Calculations on AlFeCa2O5 [Pmc21, #26] with r2SCAN+U yield a net spin moment of 0.00 μ_B/atom.

Calculations on Zn3Ni13Tm6 [R-3m, #166] with r2SCAN (remark: 4f moments left out) yield a net spin moment of 0.00 μ_B/atom.

With r2SCAN+rVV10, we obtain for Zn2Cd2PSe2I [Pc, #7] a formation energy per atom of -0.57 eV atom⁻¹.

Calculations on SrSiN2 (100) [P21/c, #14] with band alignment in G0W0 (on r2SCAN's bands) yield a G₀W₀ ionization energy (IE) of the lowest-energy facet of 3.33 eV and a G0W0 electron affinity of -1.25 eV.

With r2SCAN, we obtain for Sc4Ce3N8 [R-3m, #166] a formation energy per atom of -1.62 eV atom⁻¹.

With r2SCAN, we obtain for IrBe [P-6m2] a bulk modulus B0 of 253 GPa.

Calculations on Os2Be2SiPH [P1] with r2SCAN yield a theoretical band gap of 0.00 eV.

With r2SCAN, we obtain for SnPtLi2 [F-43m, #216] a net spin moment of 0.00 μ_B/atom.

With r2SCAN+rVV10, we obtain for Sn6HgPbCa20As6Se18 [P-31m, #162] a ρ of 4.53 g/cm³, an energy relative to competing phases of 37 meV/atom and a cohesive energy Ec of 4.33 eV atom⁻¹.

With r2SCANh, we obtain for IrTi2O6 [P42/mnm, #136] a maximum local moment m_max of 0.47 Bohr magnetons, a net magnetization of 0.00 T and an energy of the lowest non-ferromagnetic order relative to the ferromagnetic state of -11 meV per magnetic atom.

With r2SCAN, we obtain for CdAgBa3S3F3 (106) [Pmmn, #59] a specific surface energy of 0.50 J/m².

With r2SCAN+rVV10, we obtain for LiOH·H2O (011) [C2221, #20] a specific surface energy of 0.46 J/m².